Q: What does TASK give for an O vacancy with added 2 H near the interface of amorphous HfO2 on amorphous In2O3 (0.0 Å into the amorphous HfO2 from interface 1) (remark: one site in one model; the glass itself may hold the carrier; the passivant doesn't stay bonded at the defect; a nearby site is lower; a lower state of another sort isn't counted; its depth differs with its charge; the same calculation in HSE06 missed its lab check)?
A: The transition level above valence band of amorphous In2O3 (+4/+2) is 1.89 eV.